crystal & symmetry & system & theory & volume change (at 0.8% compressive strain) [%] & volume change (at 2% compressive strain) [%] & volume change (at 4% compressive strain) [%] & volume change (at 6% compressive strain) [%] & volume change (at 8% compressive strain) [%] & volume change (at 10% compressive strain) [%] \\
\hline
tantalum nitride (TaN) & P-6m2, #187 & WC-type, uniaxial compression along [0001], other stress components relaxed & r2SCAN meta-GGA & -0.5 & -1.3 & -2.6 & -3.8 & -5.0 & -6.2 \\